Computed values

tetragonal RbMgBi(100) surface (P4/nmm), 12.4 Å thick by revTPSS => ionization potential (IP) 3.3 eV
Rb2InBiBr4Cl2 (P1) by PBEsol+D3 (remark: doubtful: it includes the strain energy of another functional's geometry) => E$_{mix}$ (ref. Rb$_2$InBiCl$_6$ and Rb$_2$InBiBr$_6$, both R3) -1.790 meV atom⁻¹
monoclinic Mg$_4$CuAu$_2$Ge (C2/m) by PET-OMat-S (machine-learned potential) => V/N 18 Å3/atom
hexagonal Ca$_3$Sn (P6$_3$/mmc) by PBEsol => lowest q = 0 optical phonon frequency ν$_{opt}$ (minus sign if imaginary) -33.57 cm⁻¹
monoclinic ordered Ga$_{0.6}$Al$_{0.4}$P$_{0.4}$Sb$_{0.6}$ (Cm), neutral P$_\text{Sb}$ center (site 1 of 3), 30 atoms/cell by r2SCAN => average nearest-neighbor outward relaxation at the defect site -0.206 Å, maximum atomic displacement in the host lattice 0.214 Å
orthorhombic MnFe$_4$ (Fmmm) by rMS-RPBEl => magnetic moment 1.9 μB/atom
tetragonal Ba$_3$Mg$_2$(101) surface (P4/mmm), 16.8 Å thick by HSE06 (remark: doubtful: it includes the strain energy of another functional's geometry) => surface formation energy 0.5 J m-2
B11 TiAg (P4/nmm), Mg substituting for Ti, 1 in 16 by r2SCAN => D(E) averaged from about 0.4 eV below to about 0.4 eV above E$_F$ 0.529 states/eV per atom